With r²SCAN, we obtain for the (111) UIr3 surface (Pm-3m, No. 221) (9.2 Å thin film) a work function of 4.16 eV.
Calculations on Mg2ZnSSe2 (Cmc21) with rev-vdW-DF2 (remark: doubtful: it includes the strain energy of another functional's geometry) yield a ΔE_f of -1.10 eV atom⁻¹.
With r²SCAN, we obtain for BeMg2SeS2 (Cm, No. 8) a computed energy band gap of 3.51 eV.
With r2SCAN0, we obtain for Pb2TiSnO6 (R3) a computed largest energy gap near the Fermi level of 4.606 eV and a computed energy separation between the highest filled and lowest empty states of 4.606 eV.
Calculations on a neutral As vacancy defect (next to 5 Sc and 1 Ti) in Sc4TiAs5 (I4/m, No. 87) (40 atoms per supercell, pure elements as reference) with r2SCAN+rVV10 yield an energy of formation of 3.51 eV.
With GGA-PBEsol, we obtain for Ba3Ga2Ge2 (Immm, No. 71) (remark: without LO-TO splitting) a highest-frequency Γ mode without LO–TO splitting of 234 cm⁻¹.
With GGA-PBEsol, we obtain for the (10-10) Sc4IrCu2Zn surface (R-3m, No. 166) (5.3 Å thin film) a mean density of states in a window of roughly ±0.2 eV centred on E_F of 0.897 states/eV per atom.
Calculations on S substituting for As (site 6 of 8) in InAl3B4As8 (Cm, No. 8) (1 of 24 replaced) with TM (remark: doubtful: it includes the strain energy of another functional's geometry) yield a substitution energy E_sub of 0.74 eV.
Calculations on the (100) surface of NiGaO3 (R-3) (8.2 Å film) with r²SCAN yield a maximum atom-resolved spin moment of 0.907 μ_B.
Calculations on FeCoPt4Ni4 (P4mm) with EAM (force field) (remark: doubtful: it relaxed to a cell whose proportions differ from the given one's by over 8%) yield a lowest ω_opt(Γ) (< 0 if imaginary) of 49.55 cm⁻¹.
Calculations on Bi substituting for Te (next to 4 Cd) in Cd3Hg2Se2Te3 (Cm, No. 8) (1 of 9 replaced) with LDA yield a computed energy separation between the highest filled and lowest empty states of 0.000 eV.
Calculations on ordered RbI0.25Cl1.75 (Amm2, No. 38) with GGA-PBEsol yield an average ε_∞ of 3.364 and a directionally averaged long-wavelength refractive index of 1.834.
Calculations on Fe substituting for Co (next to 4 Co and 8 Pt) in Co5Pt3Pd2 (P4/mmm, No. 123) (20% Fe-doped) with WC yield a mean density of states in a window of roughly ±0.4 eV centred on E_F of 1.129 states/eV per atom, a spin polarisation of the electronic states near the Fermi level of -60.32 %, a net spin magnetisation per cell of 12.05 μ_B and a maximum atom-resolved spin moment of 2.847 μ_B.
With HSE06, we obtain for Cd3Zn2Te3Se2 (Cm, No. 8) a volume per atom of 30.0 Å³/atom.
With GGA-PBEsol, we obtain for Ca2PtO4 (Pbam) a bulk modulus K of 128 GPa.
With HSE06, we obtain for N substituting for O (site 6 of 6) in Sr2H3B5O11 (C2, No. 5) (1 of 22 replaced) a cell parameter a of 10.29 angstrom, a b lattice parameter of 8.039 angstrom, a lattice parameter c of 6.405 angstrom, a mean dopant–neighbour distance over the 2 closest atoms of 1.474 angstrom and a ΔV/V (per-atom volumes) of 1.278 %.